First-principles data

formula; case; theory; remark; result
substrate-free Hf0.5Zr0.5O2 film 6 cation layers thick, cut parallel to the (100) plane of the antipolar Pbca crystal; indexed on a 10.0 × 5.2 × 5.1 Å cell, Hf and Zr in alternate planes, with 2 H2O taken up on each face per 27 Å² cell; r²SCAN+rVV10; not checked against measurements; "mean nearest-neighbor cation–anion distance in cation layer 1 from the surface (two-face average) 2.128 Å; mean nearest-neighbor cation–anion distance in cation layer 2 from the surface (two-face average) 2.142 Å; mean nearest-neighbor cation–anion distance in cation layer 3 from the surface (two-face average) 2.141 Å"
M-phase (P21/c) HfO2 (100) film with 6 layers of metal ions and vacuum on both sides; with 2 × (O replaced by NH) on each face per 27 Å² cell; r²SCAN+rVV10; not checked against measurements; "mean nearest-neighbor cation–anion distance in cation layer 1 from the surface (two-face average) 2.111 Å; mean nearest-neighbor cation–anion distance in cation layer 2 from the surface (two-face average) 2.129 Å; mean nearest-neighbor cation–anion distance in cation layer 3 from the surface (two-face average) 2.127 Å"
freestanding (111)-oriented ZrO2 thin film 5 cation layers thick, cut from the ferroelectric orthorhombic Pca2_1 phase; polar axis c, with 5 H2O taken up on each face per 46 Å² cell; r²SCAN+rVV10; not checked against measurements; "average nearest-neighbour bond length in cation plane 1 starting from the polarisation's positive face 2.130 Å; average nearest-neighbour bond length in cation plane 2 starting from the polarisation's positive face 2.136 Å; average nearest-neighbour bond length in cation plane 3 starting from the polarisation's positive face 2.137 Å; average nearest-neighbour bond length in cation plane 4 starting from the polarisation's positive face 2.137 Å; average nearest-neighbour bond length in cation plane 5 starting from the polarisation's positive face 2.140 Å"